AgCuCdSiSe4 (space group I-4), Pm on Cd's site by HSE06 (remark: 4f levels left out) => transition level above valence band (+1/0) 1.36 eV, transition level below conduction band (+1/0) 0.01 eV
AgGaSe0.75S1.25 (space group I-42d), random mixed crystal by HSE06 => calculated band gap 1.86 eV